Simulation summary

excess bromine atom in a-WN, in one cell, at the most stable site, with nearby atoms W 2.62, W 2.65, N 2.77, N 2.97, W 2.99, W 3.03, W 3.06, W 3.10, W 3.26, W 3.27 Å away / r2SCAN meta-GGA (remark: a most stable site has a host atom moved to another place, and a lower one may have been missed; a learned potential made the glass) / vibrational frequency of Br in the fixed host (lowest of three modes) 100 cm⁻¹ / vibrational frequency of Br in the fixed host (middle of three modes) 164 cm⁻¹ / vibrational frequency of Br in the fixed host (highest of three modes) 189 cm⁻¹